Within HSE, interstitial H in a-InGaZnO4 cooled at a rate of 3 K ps⁻¹ (simulation cell of 168 atoms, sample ID 1, Fermi level at the conduction band bottom, energies vs. ½H2) (remark: a learned potential made the glass; not checked against measurements) is found to have a ΔEf of the most stable configuration among the sites, q = +1 of -1.07 eV and a formation energy at the most stable site in charge state -1 (hydride only at charge -1) of 0.90 eV.